Calculated properties

We ran HISS on a P-for-S substitution (6-fold site) in ordered Rb$_{0.5}$K$_{0.5}$AuS [Amm2] (substituted fraction x = 1/8) and found that its calculated occupied-unoccupied gap is 1.664 eV, its net magnetic moment of the simulation cell (spin only) is 1 μB and its maximum spin magnetic moment on a single atom is 0.391 μB.
When As1 Au1 O3 [C2/m] is calculated with TM, the calculated occupied-unoccupied gap is 0.000 eV.